Computed values

Within MACE-MPA-0 (machine-learned potential), Sc$_5$YN$_6$ (C2/m) is found to have a Voigt–Reuss–Hill shear modulus of 151.0 GPa and an aggregate Young's modulus Y (VRH) of 354.5 GPa.
Cu2In (P63/mmc) (on the lattice of Au2In) was studied in DFT (PBE), where its near-Fermi-level density of states (DOS, window half-width ≈ 0.2 eV) equals 0.320 states/eV per atom.
Within DFT (PBEsol), marcasite-type RuAs$_2$ is found to have a harmonic average of the effective mass of holes over crystal directions of 0.282 m_0.
Mn$_2$BiCl (P-6m2) was studied in DFT (PBE) (remark: doubtful: the gap is so narrow that the bands may be inverted), where its conduction-band effective mass equals 0.26 m_0.
RuSi$_2$ (Fm-3m) (at the lattice parameters of CoSi$_2$) was studied in DFT (LDA), where its near-Fermi-level density of states (DOS, window half-width ≈ 0.2 eV) equals 0.580 states/eV per atom, its average Fermi velocity equals 6.525 10⁵ m/s, its C$_{11}$ equals 359.4 GPa, its C$_{12}$ equals 399.9 GPa and its C$_{44}$ equals -41.73 GPa.
GaAlNP (Pmc21) was studied in DFT (r2SCAN), where its harmonic average of the effective mass of holes over crystal directions equals 0.404 m_0.
Within DFT (PBE), Ag$_2$CdTl (Pmm2) (-1% uniaxial deformation along [100]) is found to have a near-Fermi-level density of states (DOS, window half-width ≈ 0.2 eV) of 0.308 states/eV per atom and a uniaxial stress σ (positive in tension) of -0.507 GPa.
LuIn$_3$ (Pm-3m) was studied in DFT (PBEsol) (remark: doubtful), where its near-Fermi-level density of states (DOS, window half-width ≈ 0.2 eV) equals 0.414 states/eV per atom.
Within DFT (PBE), InGaPSb (R3m) is found to have a unit-cell parameter a of 4.286 Å, a unit cell dimension c of 21.43 Å, a ρ of 4.929 g/cm^3, an average nearest-neighbour interatomic distance of 2.594 Å, a smallest first-neighbour distance of phosphorus of 2.559 Å and a distance from phosphorus to the furthest atom in its first coordination sphere of 2.568 Å.
Within SevenNet-l3i5 (machine-learned potential), CaSrTi2O6 (Amm2) (remark: without LO-TO splitting) is found to have a highest phonon wavenumber at q = 0 (without LO–TO splitting) of 747 1/cm.
Within PET-OMat-S (machine-learned potential), AgCu$_2$AuSn$_2$ (I4mm) (P = 1.5 GPa) is found to have a volume of 18.4 Å³ per atom.
Within SevenNet-0+D3(BJ) (machine-learned potential), MoSTe (R3m) (remark: without LO-TO splitting) is found to have a highest phonon wavenumber at q = 0 (without LO–TO splitting) of 359 1/cm.
ordered W$_{0.5}$Mo$_{0.5}$N (P3m1) was studied in DFT (PBE), where its bulk modulus B equals 279 GPa.
Cd$_2$ZnSTe$_2$ (Imm2) ((001)-plane biaxial strain: -2%) was studied in PBE+D3, where its volume equals 29.0 Å³ per atom.
LaYSc$_2$O$_6$ (P-3m1) ((0001)-plane biaxial strain: -1%) was studied in MACE-MPA-0 (machine-learned potential), where its energy difference ΔE with respect to the unstrained lattice equals 2.013 meV/atom and its ⟨σ$_∥$⟩ (tension positive) equals -2.229 GPa.
Li2PbSbBi (P4mm) was studied in DFT (PBEsol), where its ρ equals 6.599 g/cm^3, its average nearest-neighbour interatomic distance equals 2.906 Å, its unit-cell parameter a equals 4.075 Å, its unit cell dimension c equals 8.362 Å and its average of the 4 shortest interatomic distances from the Sb site equals 2.836 Å.